First-principles data

CrMn6B2 [Immm] by r²SCAN -> magnetization M 1.76 μ_B/atom
Zr5InGa2 [I4/mcm] by r²SCAN -> magnetization M 0.44 μ_B/atom
GdZnGa [P63/mmc] by r²SCAN -> magnetization M 2.48 μ_B/atom
RbCePo2 [P63/mmc] by r2SCAN+rVV10 -> magnetization M 0.00 μ_B/atom
U2PtC2 [I4/mmm] by r²SCAN -> magnetization M 0.65 μ_B/atom
Ag3HfF8 [Pm-3m] by r²SCAN -> magnetization M 0.08 μ_B/atom
CsAgBiCl6 [C2] by r2SCAN+rVV10 -> magnetization M 0.00 μ_B/atom
La3PuO6 [R-3] by r2SCAN+U -> magnetization M 0.50 μ_B/atom
Li6MnFe(CO3)2(PO4)2 [Pm] by r2SCAN+U -> magnetization M 0.00 μ_B/atom
Eu2Au3In4 [P-62m] by r²SCAN -> magnetization M 0.00 μ_B/atom
FeNi4Pt [Cmmm] by r²SCAN -> magnetization M 1.11 μ_B/atom
CrVTe4 [C2/m] by r2SCAN+rVV10 -> magnetization M 0.65 μ_B/atom
Hf2Co2Ir2ZnAl [P-4m2] by r²SCAN -> magnetization M 0.00 μ_B/atom
AgRhF6 [P21/c] by r²SCAN -> magnetization M 0.25 μ_B/atom
CeAc2CuS5 [Cmc21] by r²SCAN -> magnetization M 0.11 μ_B/atom
Y2CoGa [Amm2] by r²SCAN -> magnetization M 0.19 μ_B/atom
ScZrCo2Al [Imm2] by r²SCAN -> magnetization M 0.00 μ_B/atom
Zr2CoPt [Pmc21] by r²SCAN -> magnetization M 0.00 μ_B/atom
Co4GeAs3 [Pm] by r²SCAN -> magnetization M 0.06 μ_B/atom
RbMnBr3 [P63/mmc] by r2SCAN+U+rVV10 -> magnetization M 0.00 μ_B/atom
YbCo5P3 [Pnma] by r²SCAN -> magnetization M 0.30 μ_B/atom
Fe2Sb3As [Pm] by r²SCAN -> magnetization M 0.15 μ_B/atom
CsYMnS3 [Cmcm] by r2SCAN+rVV10 -> magnetization M 0.00 μ_B/atom
Ca2V(HPO4)2(PO4)·H2O [C2/c] by r2SCAN+U -> magnetization M 0.09 μ_B/atom